crystal & case & method & remark & result \\
\hline
unsupported 6-cation-layer (001) slab cleaved from ferroelectric o-HfO2 (Pca21) & P ∥ c, F⁻(ads) on the P+ face and substitutional F_O on the P− face, 1 of each per 26 Å² cell & one-shot HSE06 on r²SCAN+rVV10 orbitals and geometries & not checked against measurements & γ_surf (mean of both faces, relative to the crystal and free HF and H2O at 0 K) 1.08 J/m^2; E_form referenced to monoclinic P21/c bulk and free molecular HF and H2O at 0 K 365.9 meV per cation; total energy of the corresponding bulk phase relative to the bulk m-phase (P21/c) 71.9 meV per cation \\
unsupported 8-cation-layer (110) slab cleaved from ferroelectric o-ZrO2 (Pca21) & polar along c, each face carrying 1 NH in place of 1 O per 37 Å² & PBEsol on r²SCAN+rVV10 geometries & not checked against measurements & γ_surf (mean of both faces, relative to the crystal and free NH3 and H2O at 0 K) 2.00 J/m^2; E_form referenced to monoclinic P21/c bulk and free molecular NH3 and H2O at 0 K 631.0 meV per cation; total energy of the corresponding bulk phase relative to the bulk m-phase (P21/c) 52.3 meV per cation; reaction energy relative to the bare film per O replaced by NH, with NH3 consumed and H2O released (negative if favorable) 1.089 eV \\